MACE-MPA-0 (machine-learned potential) gives a neutral nitrogen vacancy defect (Vac_N) (site 2 of 2) in GaAl2N3 (space group Immm) (30-atom cell, μi = μi(pure element)) a formation energy E_f of 3.81 eV.

HSE06 gives the (110) surface plane of rocksalt strontium oxide (t_film = 7.2 Å) an E_vac − E_VBM of 4.05 eV.